formula	space group	functional	mean electron effective mass [electron masses]
rhombohedral LiCa₂AgI₆	#146	r2SCAN+D4	0.51
cubic KBaHgSb	#216	r2SCAN meta-GGA	0.22
cubic Rb₆OTe₂	#225	DFT (PBEsol)	0.25
rhombohedral K₄CdAs₂	#166	LAK	0.26